Compound	Space group	Theory	Result
Cr1 Mg14 O16 Zn1	Pmmm	r2SCAN+U	electrons per atom (filled shells, Zn 3d) 9.9; band centre from the valence band top (filled shells, Zn 3d) -7.81 eV; electrons per atom (filled shells, Cr 3d) 4.5; band centre from the valence band top (filled shells, Cr 3d) -3.12 eV; electrons per atom (filled shells, O 2p) 5.5; band centre from the valence band top (filled shells, O 2p) -6.08 eV
Li2 Na1 Np3 Se6	C2/m	r²SCAN	formation energy -1.76 eV per atom
La4MgAl2	R-3m	r²SCAN	plasma frequency 2.64 eV; rms Fermi velocity 2.91 ×10⁵ m/s; resistivity times mean free path 21.9 ×10⁻¹⁶ Ω m²; lowest plasma frequency 2.51 eV; highest plasma frequency 2.70 eV; resistivity times mean free path along best axis 20.9 ×10⁻¹⁶ Ω m²
F12 K4 Mn3	I4_1/amd	r2SCAN+U	density 3.20 g/cm³
CuAl5Te8	C2	r2SCAN+rVV10	calculated least direct gap slope with log volume -1.25 eV; hydrostatic bulk modulus 37.9 GPa
Ta4V3	P6/mmm	r²SCAN	volume 16.2 Å³ per atom
As1 Yb1	Fm-3m	r²SCAN	sizes of spin moments (with spin-orbit coupling, Yb) 0.29 μB
Mg1 Ni2 O4	I4_1/amd	r2SCAN+U	volume 10.0 Å³ per atom
In2 Y6 Zn1	P-62m	r²SCAN	bulk modulus 56 GPa
Ga1 I8 In4 Tl3	R-3m	r2SCAN+rVV10	electrons per atom (filled shells, Tl 6s) 2.0; band centre from the valence band top (filled shells, Tl 6s) -4.85 eV; electrons per atom (filled shells, Tl 6p) 1.0; electrons per atom (filled shells, In 5s) 1.9; band centre from the valence band top (filled shells, In 5s) -3.18 eV; electrons per atom (filled shells, In 5p) 1.0
Ba2 Ga5 Zn3	P-4m2	r²SCAN	reflectance (450 nm) 56 %; reflectance (550 nm) 58 %; reflectance (633 nm) 59 %; reflectance (650 nm) 60 %
Ca2 In3 Rh2	C2/m	r²SCAN	mean Bader charge (Ca) 1.36 e; mean Bader charge (Rh) -1.26 e; mean Bader charge (In) -0.07 e